Computed values

According to optPBE-vdW, a (001)-oriented surface of TlI3 (thallium(I) triiodide) in Pnma (4.8 Å thick film) has an ionisation energy of 6.20 eV. At the HSE level, a (010)-oriented surface of beryllium zinc telluride (Be2ZnTe3) in Cc (12.2 Å thick film) shows an ionisation energy of 5.67 eV. At the optB88-vdW level, a sheet of Ge2O3 shows an ionisation energy of 6.09 eV. At the GGA-PBEsol level, a (11-20)-oriented surface of cesium chromium vanadium chloride (CsCrVCl6) in P312 (6.2 Å thick film) shows an ionisation energy of 4.96 eV. At the r²SCAN level, a NaICl2(10-10) slab in P63/mmc (3.8 Å thick film) shows an ionisation energy of 6.17 eV. At the r²SCAN level, a (11-20)-oriented surface of zinc hafnium nitride (ZnHfN2) in R-3m (8.3 Å thick film) shows an ionisation energy of 4.34 eV. According to GGA-PBEsol, a (100)-oriented surface of cesium sodium copper sulfide (CsNa2CuS2) in I4/mmm (4.9 Å thick film) has an ionisation energy of 3.32 eV. At the HSE level, a (100)-oriented surface of cadmium mercury selenide (Cd4HgSe5) in I-4m2 (4.3 Å thick film) shows an ionisation energy of 6.14 eV.